First-principles data

| Compound | Symmetry | System | Method | Remark | Result |
|---|---|---|---|---|---|
| monoclinic ZrO2 | - | N–Sr complex (N_O–Sr_Zr), charge -1, at a 3-fold site of O, C1 symmetry, atom: the defect's N, with 1 O, 3 Zr and 1 Sr as neighbours | r2SCAN meta-GGA | - | on-site force constant along the stiffest axis (all other atoms fixed) 28.0 eV/Å²; self-force constant along the middle principal axis with the rest of the lattice frozen 16.3 eV/Å²; lowest eigenvalue of the single-atom Hessian (all other atoms frozen) 5.75 eV/Å² |
| ordered Hf0.5Zr0.5O2 | Cmmm, orthorhombic | Ar interstitial (Ar_i) | r²SCAN with HSE06 band edges | the carriers may be the host's own; a lower state may be missing; the guest may have taken a host atom's site; the host's gap may be too narrow; the carriers probably lie mostly on the host's atoms | trap level E_t − E_v (0/+2) 1.66 eV; trap depth E_c − E_t (0/+2) 3.64 eV |
| wurtzite AlN | P63mc, hexagonal | Be–vacancy complex (Be_Al–Va_N), charge -1, spin 1/2, about Cs symmetry, nucleus: N with 4 Al at 1.88 to 1.90 Å, 1.9 Å from the atom with the most spin | HSE06 hybrid DFT | - | principal component of A(¹⁴N) with the smallest absolute value 15.9 MHz; intermediate-magnitude principal value of the ¹⁴N hyperfine tensor 16.2 MHz; largest-magnitude principal value of the ¹⁴N hyperfine tensor 20.6 MHz; core spin-polarisation contribution to the ¹⁴N Fermi contact term -1.06 MHz |
| Ge(111) whose top-layer Ge atoms each carry one F | - | etch step (*Ge)2GeF2 + HCl(g) → (*Ge)GeClF2 + *GeH (HCl breaking the Ge-Ge back bond; once the site has reacted with 1 F2), 1.25 nm² cell | r²SCAN+rVV10 | not checked against measurements; an adsorbed atom starts beneath the surface | energy of adsorption before the reaction step (negative if bound) -0.26 eV; lowest reaction energy found among the sites, separated reactants to product -0.14 eV |
| W(110) (clean surface) | - | ordered monolayer of the carboxylic acid C7HF5O2 (R-COOH → RCOO* + ½ H2, R = pentafluorophenyl), 2.83 molecules per nm², 1 per cell | optB88-vdW on rev-vdW-DF2 geometries | this kind of calculation missed its lab check; such changes were mostly too negative; noisy by about 0.05 eV; a carboxylate has bent over, and binds through its carbon too | change in work function after coating (Δφ) 0.16 eV |
| transition state of the gas-phase ligand exchange NbH3Cp2 + AlCl3 → NbH3CpCl + AlCpCl2 | - | singlet path, step 2 of 2 | ωB97X-D3(BJ) | - | Nb-C bond length (bond that breaks during the reaction) 2.90 Å; MBO of the Nb–C bond that breaks in the reaction 0.23; Al-Cl bond length (bond that breaks during the reaction) 2.21 Å; MBO of the Al–Cl bond that breaks in the reaction 0.82; separation of the niobium and chlorine atoms between which the reaction forms a bond 2.60 Å; Nb-Cl Mayer bond order (bond formed by the reaction) 0.49 |
| one Se atom on free-standing monolayer h-BN with a 21.8° tilt boundary of pentagons and heptagons, with B-B bonds | - | the relaxed defect's two sides differ, and one is called the upper | transition-state theory on r²SCAN+rVV10 | not checked against measurements; bonds of the sheet break open; the atom probably desorbs more easily than it passes; rough, by a factor of ten or more; no tunnelling | log₁₀ of the TST rate in s⁻¹ for crossing the sheet, starting where a guest arriving from above lands, 25 °C -82.3; log10 of the prefactor for crossing the barrier through the sheet in s⁻¹ (from where it lands from above, 25 °C) 12.2; log₁₀ of the TST rate in s⁻¹ for crossing the sheet, starting where a guest arriving from above lands, 400 °C -29.6; log10 of the prefactor for crossing the barrier through the sheet in s⁻¹ (from where it lands from above, 400 °C) 12.2 |
| oxidative attack of H2O2 together with HCl on the Si–Si bond of the silicon model cluster SiH2(OH)-SiH3 in water | - | 3 further explicit waters, etchant at 1 mol/L, its parts already together, multistep oxidation | ωB97M-V/SMD//B3LYP-D4 | this method missed its lab check | gas-phase electronic term ΔE‡_gas of the Gibbs energy of activation at 25 °C 59.6 kJ mol⁻¹; implicit-solvent correction to the activation free energy at 25 °C -11.6 kJ mol⁻¹; zero-point energy contribution to the Gibbs free energy of activation at 25 °C -2.9 kJ mol⁻¹; thermal enthalpy correction to ΔG‡ (excluding ZPE) at 25 °C 1.6 kJ mol⁻¹; activation entropy term −TΔS‡ at 25 °C 46.5 kJ mol⁻¹ |
| gallium zinc oxide (amorphous, 1 Ga per 1 Zn) | - | H atom (neighbours Zn at 1.67 Å (which has 3 O), Zn at 1.68 Å (3 O); nearest O at 2.52 and 2.65 Å) at an O vacancy holding one H (charge 0; as H on metal; the missing O was bonded to 1 Ga and 3 Zn; nearest metals Zn at 1.7 Å, Zn at 2.0 Å, Ga at 2.2 Å, Zn at 2.7 Å and Zn at 3.0 Å) | LAK on r²SCAN geometries | not checked against measurements; a learned potential made the glass; it may ionize in a larger cell; this form is never the stable one in HSE06 | ¹H a_iso 25.2 MHz; principal hyperfine parameter A_ii of ¹H (smallest in magnitude) 23.7 MHz; principal ¹H hyperfine coupling constant of intermediate magnitude 23.9 MHz; principal value of A(¹H) with the largest magnitude 27.9 MHz |
| interstitial H near the interface of SiO2 on relaxed Si0.25Ge0.75(001) | - | 8.6 Å into the Si0.25Ge0.75 from interface 1, bonded to 1 Ge + 1 Si at charge +1, bonded to 1 Si at charge -1 | HISS | one site in one model; the same calculation in HSE06 missed its lab check | thermodynamic charge transition level ε(+1/-1) referenced to the Si0.25Ge0.75 valence band maximum 0.57 eV |
| pristine (110) surface of rutile TiO2 | - | ordered monolayer of the carboxylic acid C19H38O2 (R-COOH → RCOO* + H*, R = octadecyl, H* on a surface anion), 2.61 molecules per nm², 1 per cell | BEEF-vdW on rev-vdW-DF2 geometries | not checked against measurements; sensitive to the slab's thickness | SAM formation energy per molecule vs the unfunctionalized surface and gas-phase precursor (negative if exothermic) -2.45 eV |
| slab model of the monoclinic HfO2 (-101) surface (P21/c, free-standing, 8 cation layers) | - | with 3 H2O taken up on each face per 35 Å² cell | r²SCAN+rVV10 | not checked against measurements; sensitive to the arrangement of H; the k-mesh can miss a band edge | EA (bulk band edge, mean of both faces) 1.75 eV |
| zinc-blende GaAs | F-43m | Re on Ga's site, in its lowest form at each charge | HSE06 hybrid DFT | - | elastic dipole P at charge 0, with P_ij = P δ_ij (positive for expansion of the host) -0.6 eV |
| gallium zinc oxide (amorphous, 2 Ga per 1 Zn) | - | O atom (bonded to 2 Ga and 1 Zn at 1.81 to 2.06 Å), defect-free, quenched sample 8 | LAK on r²SCAN geometries | such values missed their lab check; a learned potential made the glass | ¹⁷O C_Q 4.47 MHz |
| gaseous ZrCl4(OMe2) | - | name: tetrachloro(dimethyl ether)zirconium | G0W0@ωB97X-D3(BJ)//ωB97X-D3(BJ) | not checked against measurements | ionisation energy of occupied level 1, counted from the highest, degenerate levels grouped 11.2 eV; ionisation energy of occupied level 2, counted from the highest, degenerate levels grouped 11.7 eV; ionisation energy of occupied level 3, counted from the highest, degenerate levels grouped 11.7 eV; ionisation energy of occupied level 4, counted from the highest, degenerate levels grouped 11.9 eV; ionisation energy of occupied level 5, counted from the highest, degenerate levels grouped 12.1 eV; ionisation energy of occupied level 6, counted from the highest, degenerate levels grouped 12.2 eV |
| O at an interstitial site near the interface between the MoS2 monolayer and its amorphous HfO2 overlayer | - | 0.0 Å into the monolayer MoS2 from interface 2, bonded to 1 Hf + 1 S at charge 0, bonded to 1 Hf + 1 S at charge -2 | HSE06+D3(BJ) | one site in one model; includes a wider rearrangement of the stack; not converged with the cell's size; this method missed its lab check | effective electron correlation energy, U_eff, of the defect in charge state -1 -0.09 eV |
| one N atom on free-standing monolayer h-BN with a six-atom pore (one ring) whose 6 edge atoms are each terminated by one H | - | at its deepest site | RPBE-D3(0) on r²SCAN+rVV10 geometries | a lower state that displaces an atom of the sheet isn't counted | total magnetization 1 Bohr magnetons |
| aqueous-phase reaction of H2O with GeH2(GeH3)-GeH3 (Ge cluster model) that breaks the Ge-Ge bond | - | no further explicit waters, etchant at 1 mol/L, direct path with no adduct | LC-ωPBE-D3(BJ)/SMD//B3LYP-D4 | this method missed its lab check | Gibbs free energy of association of the separated reactants into the reactant complex at 25 °C 10.9 kJ mol⁻¹; Gibbs energy of the transition state relative to the separated reactants (Ge-O forming, Ge-Ge breaking and H transfer, 25 °C) 218.2 kJ mol⁻¹; relative Gibbs energy of the post-reaction complex (25 °C, separated reactants as zero) 34.0 kJ mol⁻¹ |
| vacant O site near the interface of SiO2 on the (001) surface of Si0.5Ge0.5 strained to Si | - | 2.0 Å into the amorphous SiO2 from interface 1, total charge 0, reaction: Si-Si + HF → Si-F + H-Si | HSE06 hybrid DFT | one path at one site in one model; an end point may not be fully relaxed; more than one step, with one saddle converged; the path dips below its end; the products have a lower arrangement; not checked against measurements | E_TS − E_FS 1.69 eV |
| amorphous In-Zn oxide (In:Zn = 1:5) | - | Zn atom (bonded to 4 O; 3.51 Å from the defect) at an O vacancy (charge +2; the missing O was bonded to 1 In and 3 Zn; nearest metals Zn at 2.0 Å, Zn at 2.2 Å, Zn at 2.5 Å, In at 2.6 Å and In at 3.3 Å) | HSE06 on r²SCAN geometries | such values missed their lab check; a learned potential made the glass | ⁶⁷Zn quadrupolar coupling constant C_Q 36.2 MHz |
| the reaction MoCp2Cl2* → MoCpCl2* + (Cp)* on Mo(110) precovered with 3.4 C2H5 per nm² | - | 1.75 nm² cell | harmonic transition-state theory on optB88-vdW//rev-vdW-DF2 | the same calculation in rev-vdW-DF2 missed its lab check on clean surfaces' barriers; an adsorbed state may be short-lived; it may split as it lands; only an estimate, as no saddle converged; may be too fast, as any rise to the separated fragments isn't counted | log₁₀ of the forward rate constant k_f (s⁻¹) at 200 °C 5.1; log₁₀ of the forward rate constant k_f (s⁻¹) at 300 °C 6.6; log₁₀ of the forward rate constant k_f (s⁻¹) at 400 °C 7.7 |
| hexagonal La2O3 | P-3m1 | Ge on La's site, charge 0, spin 1/2, about C3v symmetry, nucleus: La with 7 O at 2.34 to 2.78 Å, 6.65 Å from the atom with the most spin | r²SCAN on HSE06 geometries | this charge is never the stable one | Voronoi spin population of the atom 0.001 electrons |
| Al(CH3CH(CH2)CH3)3Cl* → Al(CH3CH(CH2)CH3)3* + Cl* on the Al/Ru-terminated RuAl(110) surface | - | - | rev-vdW-DF2 | this method missed its lab check; the barrier may be too low, as DFT didn't follow the whole path | barrier height from the adsorbed reactant to the transition state 0.45 eV |
| rhombohedral LaAlO3 | R-3c | Bi on Al's site | HSE06 hybrid DFT | - | minimum Bi–O interatomic distance in charge state +2 2.01 Å; off-center displacement of Bi (charge state +2) 0.00 Å; minimum Bi–O interatomic distance in charge state 0 2.18 Å; off-center displacement of Bi (charge state 0) 0.01 Å |
| stibnite Sb2S3 | Pnma | interstitial H, with the pure elements as reservoirs | r²SCAN+rVV10 with HSE06 band edges | a lower state may be missing; not checked against measurements | energy of defect formation with the Fermi level at the gap centre 0.13 eV; stable charge state q at midgap E_F 1 e |
| Si(111) whose top-layer Si atoms each carry one Cl | - | etch step (*Si)3SiCl + F(g) → Si-F-Si, with the radical bridging the two atoms whose bond has parted (F• breaking the Si-Si back bond), 1.15 nm² cell | RPBE//r²SCAN+rVV10 | not checked against measurements; the gas has taken charge in one state, which semilocal DFT tends to put too low | energy of adsorption before the reaction step (negative if bound) -0.54 eV |
| corundum (Al2O3) | - | C atom occupying an Al lattice site (C_Al), net spin 1 μB at charge -2 and 2 μB at charge -3 | HSE06 hybrid DFT | one charge is never the lowest (negative U); the spin is unsure | trap level E_t − E_v (−3/−2) 5.94 eV; trap depth E_c − E_t (−3/−2) 2.18 eV |
| 4H-SiC | P63mc, hexagonal | Mg–vacancy complex (Mg_Si–Va_Si), on the quasi-cubic site of Si and the quasi-cubic site of Si, net spin 0 μB at charge 0 and 1 μB at charge -1, in a metastable form at charge 0 | HISS | the same atoms are lower as another defect; may be a broken-symmetry spin state | mass-weighted structural difference ΔQ = (Σ m_i ΔR_i²)^½ between charge states 0 and -1 1.00 amu^½ Å; maximum displacement of any atom between the q = 0 and q = -1 geometries 0.13 Å |
| Si0.5Ge0.5(100)-(2×1), with one Cl on each dimer atom | - | C atom (in C2H4; bonded to 2 H and C, and to Ge of the surface) of reacted C2H4 (inserted into a surface Ge-Si bond), coverage 0.82 per nm² | PBEsol ΔSCF on r²SCAN+rVV10 geometries | one random arrangement of the alloy; other products may be lower | E_B(C 1s) (adsorbate-free surface E_vac = 0, calibrated to one experimental line) 289.72 eV |
| cleavage of Si2H6* into SiH3SiH2* + H* on a tetragonal WSi2(112) slab terminated by Si and pre-covered by 4.8 CH3 per nm² | - | 1.24 nm² cell | r²SCAN+rVV10//rev-vdW-DF2 | the same calculation in rev-vdW-DF2 missed its lab check on clean surfaces' barriers; the layer rearranges into a higher form than its reference, and a lower one may exist | activation energy of the reverse reaction from the separately adsorbed products 0.67 eV |
| conversion of singlet distorted octahedral [NbOBr(OH)2(H2O)2] to singlet trigonal bipyramidal [NbOBr(OH)2(H2O)] in aqueous solution | - | balanced by liquid water | LC-ωPBE-D3(BJ)/SMD//B3LYP-D4 with no outer waters | not checked against measurements | standard Gibbs energy change at 25 °C 13.0 kJ mol⁻¹ |
| amorphous Ga-Zn oxide (Ga:Zn = 1:5) | - | Zn atom (bonded to 4 O; 3.91 Å from the defect) at an O vacancy (charge +2; the missing O was bonded to 4 Zn; nearest metals Zn at 2.1 Å, Zn at 2.6 Å, Zn at 2.7 Å, Zn at 2.8 Å and Zn at 3.4 Å) | r2SCAN meta-GGA | not checked against measurements; a learned potential made the glass; without the cell's charged background, about 0.2 eV higher per unit of positive charge; with the core hole its sign may differ | initial-state ΔBE(Zn 1s) vs. the Zn mean in the defect-free film -0.04 eV; initial-state zinc 1s core-electron binding energy minus that of the same atom without the defect 0.07 eV |